First-principles data

1. Hf2 In4 Y1 (#139): r2SCAN meta-GGA field gradient Vzz (Y) 8.04 ×10²¹ V/m², field gradient's asymmetry (Y) 0.00, field gradient Vzz (Hf) -19.0 ×10²¹ V/m², field gradient's asymmetry (Hf) 0.00, quadrupole coupling size (Hf) 1549 MHz, highest NQR line (Hf) 332 MHz
2. Sr2TiF7 (P21/c): r2SCAN+U field gradient Vzz (Ti) 8.23 ×10²¹ V/m², field gradient's asymmetry (Ti) 0.39, quadrupole coupling size (Ti) 49.1 MHz, highest NQR line (Ti) 10.4 MHz
3. Cl6 K1 Na2 Sb1 (#146): r2SCAN+rVV10 field gradient Vzz (K) 0.64 ×10²¹ V/m², field gradient's asymmetry (K) 0.00, quadrupole coupling size (K) 0.933 MHz, highest NQR line (K) 0.466 MHz, field gradient Vzz (Sb) -2.74 ×10²¹ V/m², field gradient's asymmetry (Sb) 0.00
4. Pd3 Rb2 S6 Zr1 (#69): r2SCAN meta-GGA field gradient Vzz (Zr) -5.50 ×10²¹ V/m², field gradient's asymmetry (Zr) 0.05, quadrupole coupling size (Zr) 23.4 MHz, highest NQR line (Zr) 7.02 MHz
5. Hf3Rh4Ge2Si2 (Immm): r2SCAN meta-GGA field gradient Vzz (Rh) -4.35 ×10²¹ V/m², field gradient's asymmetry (Rh) 0.83, field gradient Vzz (Ge) 9.09 ×10²¹ V/m², field gradient's asymmetry (Ge) 0.57, quadrupole coupling size (Ge) 43.1 MHz, highest NQR line (Ge) 6.99 MHz
6. Al1 C1 Cr1 Sc2 (#123): r2SCAN meta-GGA field gradient Vzz (Sc) -8.59 ×10²¹ V/m², field gradient's asymmetry (Sc) 0.22, quadrupole coupling size (Sc) 45.7 MHz, highest NQR line (Sc) 9.75 MHz, field gradient Vzz (Cr) -14.0 ×10²¹ V/m², field gradient's asymmetry (Cr) 0.00
7. Cu2 Pd3 Y2 (#12): r2SCAN meta-GGA field gradient Vzz (Y) -4.77 ×10²¹ V/m², field gradient's asymmetry (Y) 0.84, field gradient Vzz (Cu) 2.07 ×10²¹ V/m², field gradient's asymmetry (Cu) 0.58, quadrupole coupling size (Cu) 11.0 MHz, highest NQR line (Cu) 5.82 MHz
8. Ag2 Al1 Au4 Sr2 (#139): r2SCAN meta-GGA field gradient Vzz (Sr) -1.04 ×10²¹ V/m², field gradient's asymmetry (Sr) 0.00, quadrupole coupling size (Sr) 7.64 MHz, highest NQR line (Sr) 1.27 MHz, field gradient Vzz (Ag) -4.83 ×10²¹ V/m², field gradient's asymmetry (Ag) 0.00
9. Rh1 V3 (#223): r2SCAN meta-GGA field gradient Vzz (V) 1.50 ×10²¹ V/m², field gradient's asymmetry (V) 0.00, quadrupole coupling size (V) 1.89 MHz, highest NQR line (V) 0.405 MHz, field gradient Vzz (Rh) 0.00 ×10²¹ V/m²
10. Ag1 Ba1 F6 Ga1 (#149): r2SCAN meta-GGA field gradient Vzz (Ag) 6.04 ×10²¹ V/m², field gradient's asymmetry (Ag) 0.00, field gradient Vzz (Ba) -1.03 ×10²¹ V/m², field gradient's asymmetry (Ba) 0.00, quadrupole coupling size (Ba) 5.88 MHz, highest NQR line (Ba) 2.94 MHz
11. Ga1 I2 K1 (#8): r2SCAN+rVV10 field gradient Vzz (K) 0.30 ×10²¹ V/m², field gradient's asymmetry (K) 0.64, quadrupole coupling size (K) 0.444 MHz, highest NQR line (K) 0.237 MHz, field gradient Vzz (Ga) -1.63 ×10²¹ V/m², field gradient's asymmetry (Ga) 0.79
12. F6 Ni1 Rh1 (#148): r2SCAN+U field gradient Vzz (Ni) 0.061 ×10²¹ V/m², field gradient's asymmetry (Ni) 0.00, quadrupole coupling size (Ni) 0.240 MHz, highest NQR line (Ni) 0.120 MHz, field gradient Vzz (Rh) 22.9 ×10²¹ V/m², field gradient's asymmetry (Rh) 0.00
13. Al1 Au1 La2 Te5 (#36): r2SCAN+rVV10 field gradient Vzz (Al) -0.39 ×10²¹ V/m², field gradient's asymmetry (Al) 0.87, quadrupole coupling size (Al) 1.40 MHz, highest NQR line (Al) 0.377 MHz
14. Mg1 Sc2 Y3 (#123): r2SCAN meta-GGA field gradient Vzz (Sc) 1.71 ×10²¹ V/m², field gradient's asymmetry (Sc) 0.00, quadrupole coupling size (Sc) 9.10 MHz, highest NQR line (Sc) 1.95 MHz, field gradient Vzz (Mg) -0.49 ×10²¹ V/m², field gradient's asymmetry (Mg) 0.00
15. Mn2 Pd8 Sn1 (#12): r2SCAN meta-GGA field gradient Vzz (Mn) -1.08 ×10²¹ V/m², field gradient's asymmetry (Mn) 0.18, quadrupole coupling size (Mn) 8.64 MHz, highest NQR line (Mn) 2.57 MHz, field gradient Vzz (Sn) -5.56 ×10²¹ V/m², field gradient's asymmetry (Sn) 0.45
16. Ti2CS (P63/mmc): r2SCAN meta-GGA field gradient Vzz (Ti) 0.56 ×10²¹ V/m², field gradient's asymmetry (Ti) 0.00, quadrupole coupling size (Ti) 3.35 MHz, highest NQR line (Ti) 0.718 MHz, field gradient Vzz (C) 0.38 ×10²¹ V/m², field gradient's asymmetry (C) 0.00
17. Cs2 K1 O5 Pu1 (#71): r2SCAN+U field gradient Vzz (Cs) -16.6 ×10²¹ V/m², field gradient's asymmetry (Cs) 0.05, quadrupole coupling size (Cs) 1.38 MHz, highest NQR line (Cs) 0.296 MHz, field gradient Vzz (K) 2.91 ×10²¹ V/m², field gradient's asymmetry (K) 0.10
18. Mg5Au4In (P4/mmm): r2SCAN meta-GGA field gradient Vzz (In) -0.62 ×10²¹ V/m², field gradient's asymmetry (In) 0.00, quadrupole coupling size (In) 11.5 MHz, highest NQR line (In) 1.91 MHz
19. Ni(BF4)F (C2/c): r2SCAN+U field gradient Vzz (Ni) -10.7 ×10²¹ V/m², field gradient's asymmetry (Ni) 0.13, quadrupole coupling size (Ni) 41.9 MHz, highest NQR line (Ni) 21.0 MHz, field gradient Vzz (B) -0.105 ×10²¹ V/m², field gradient's asymmetry (B) 0.98
20. Cu1 Se7 Sn1 Y3 (#173): r2SCAN meta-GGA field gradient Vzz (Y) -4.99 ×10²¹ V/m², field gradient's asymmetry (Y) 0.32, field gradient Vzz (Cu) 8.17 ×10²¹ V/m², field gradient's asymmetry (Cu) 0.00, quadrupole coupling size (Cu) 43.5 MHz, highest NQR line (Cu) 21.7 MHz
21. Fe3 Li6 Mn1 O24 P6 (#1): r2SCAN+U field gradient Vzz (Mn) -5.75 ×10²¹ V/m², field gradient's asymmetry (Mn) 0.38, quadrupole coupling size (Mn) 45.9 MHz, highest NQR line (Mn) 13.4 MHz
22. Br8 Ca2 Np1 Rb1 (#10): r2SCAN+U field gradient Vzz (Rb) -1.62 ×10²¹ V/m², field gradient's asymmetry (Rb) 0.80, quadrupole coupling size (Rb) 5.24 MHz, highest NQR line (Rb) 2.89 MHz, field gradient Vzz (Ca) 1.05 ×10²¹ V/m², field gradient's asymmetry (Ca) 0.62
23. Cr5 Ir6 Si1 (#71): r2SCAN meta-GGA field gradient Vzz (Si) 0.91 ×10²¹ V/m², field gradient's asymmetry (Si) 0.52
24. C11H12N2O4S (#2): r2SCAN+rVV10 field gradient Vzz (S) 8.59 ×10²¹ V/m², field gradient's asymmetry (S) 0.33, quadrupole coupling size (S) 14.4 MHz, highest NQR line (S) 7.34 MHz